Computed values

Calculations on the PdCu$_{3}$ (110) [Pm-3m]/RbYS$_{2}$ (10-14) [R-3m] interface with r²SCAN+rVV10 (remark: this method failed a lab check: work of separation) yield a work of separation W$_{sep}$ of 1.20 J/m².

Calculations on PtSn on amorphous HfO2 with r²SCAN (remark: a learned potential made the glass) yield a Φ$_{m}$ of the separated electrode of 4.34 eV and an unrelaxed work of separation of 0.583 J/m².

Calculations on Si0.3125Ge0.6875/Si on Si(001) with HSE06+SOC yield a conduction band offset of Si with respect to Si$_{0.3125}$Ge$_{0.6875}$ of -0.244 eV, a valence band offset of Si$_{0.3125}$Ge$_{0.6875}$ with respect to Si of 0.717 eV, a computed bandgap of Si$_{0.3125}$Ge$_{0.6875}$ of 0.651 eV and a computed bandgap of Si of 1.12 eV.

With r²SCAN+rVV10, we obtain for the YPd$_{3}$ (100) [Pm-3m]/W (100) [Im-3m] interface a work of separation W$_{sep}$ of 4.49 J/m², a shortest interfacial contact distance of 2.46 Å and a contact potential difference Φ(YPd$_{3}$) − Φ(W) of 0.336 eV.

Calculations on CoAl(110) on Ta2C(0001) (anti-CdI2 structure) with r²SCAN+rVV10 yield a work of separation W$_{sep}$ of 4.95 J/m², an adhesion energy W$_{ad}$ (capped at twice the metal's surface energy) of 4.95 J/m², an equilibrium wetting angle θ$_{eq}$ of 31.8 degrees and a vertical distance across the interface of 2.21 Å.

With r²SCAN+rVV10 with HSE06 band edges, we obtain for Fd-3m Lu2Sn2O7(110) on P42/nmc ZrO2(100) a valence band offset of Lu$_{2}$Sn$_{2}$O$_{7}$ with respect to ZrO$_{2}$ of -0.0473 eV and a conduction band offset of Lu$_{2}$Sn$_{2}$O$_{7}$ with respect to ZrO$_{2}$ of -1.29 eV.

With r²SCAN, we obtain for Si (111) covered by Cd an interface energy E$_{int}$ of 0.781 J/m².

Calculations on 1L MoSSe (S side down) on a Sb (0001) electrode with r²SCAN+rVV10 yield an unrelaxed work of separation W$_{sep}$ of 0.265 J/m², an out-of-plane spacing between the 2D layer and the electrode of 3.38 Å, a WF of the contact of 4.21 eV and a vacuum level shift on adding the 2D layer of -0.351 eV.

With r²SCAN+rVV10, we obtain for the SrAgP (10-10) [P6$_{3}$/mmc]/AlInP$_{2}$ (100) [P-4m2] [zincblende (110)] interface a work of separation W$_{sep}$ of 0.846 J/m², a shortest interfacial contact distance of 2.35 Å and an interface dipole potential step ΔV of -1.03 eV.

Calculations on the AuZn (100) [Pm-3m]/Ca$_{4}$Sb$_{2}$O (001) [I4/mmm] interface with r²SCAN+rVV10 with HSE06 band edges (remark: this method failed a lab check: a barrier's change between two metals on one substrate) yield an electron injection barrier of 0.663 eV and a hole injection barrier of 0.701 eV.

Calculations on CaF$_{2}$ (111) [Fm-3m] on top of La$_{2}$SiO$_{5}$ (010) [P2$_{1}$/c] with r²SCAN+rVV10 with HSE06 band edges yield a valence band offset of CaF$_{2}$ with respect to La$_{2}$SiO$_{5}$ of -2.98 eV and a conduction band offset of CaF$_{2}$ with respect to La$_{2}$SiO$_{5}$ of 0.273 eV.

With r²SCAN+rVV10, we obtain for Fm-3m LiH(100) on P21/m Bi2In4S9(100) a work of separation W$_{sep}$ of 0.143 J/m², a shortest interfacial contact distance of 2.63 Å and an interface dipole potential step ΔV of -0.420 eV.

With r²SCAN, we obtain for Ni$_{16}$Sr$_{2}$Li in R3m a largest site-resolved magnetic moment of 0.75 μB, a spontaneous magnetization of 0.44 T, an absolute DOS spin polarization at E$_{F}$ of 72 % and an E(lowest non-FM order) − E(FM) of 44 meV per magnetic atom.

With r²SCAN+rVV10, we obtain for a Pb (111) coating on Nb$_{2}$O$_{5}$ (111) a vertical distance across the interface of 2.41 Å.

With r²SCAN with HSE06 band edges, we obtain for the Bi/amorphous ZrO$_{2}$ interface (remark: a learned potential made the glass; doubtful) a hole injection barrier of 3.56 eV.

With r²SCAN, we obtain for cubic vanadium carbide a magnetic moment per atom of 0.00 μ_B/atom.